Simulation summary

Compound & Space group & Case & Functional & E − E(R3m order, 29% unlike pairs) [meV per atom] \\
\hline
Sn3Si4Ge7 & No. 160 & R3m ordering, 14% unlike pairs & DFT-r2SCAN & -0.676 \\